Calculated properties

Task: estimate the r2SCAN+rVV10 result for a (1 1 0) slab of TiVAl2 (#123) (d_slab = 9.6 Å).
Answer: electron work function 4.2 eV

Task: estimate the r2SCAN meta-GGA result for the (10-10) surface of Ti3MoAl2 (P-3m1) (11.6 Å film).
Answer: electron work function 4.0 eV

Task: estimate the r2SCAN meta-GGA result for a (1 0 0) slab of ordered Sc0.4In0.4Ga0.2N (#12) (d_slab = 13.8 Å).
Answer: electron work function 5.3 eV

Task: estimate the sX-LDA result for a (11-20) slab of LaHfAs2 (#166) (d_slab = 10.0 Å).
Answer: electron work function 3.6 eV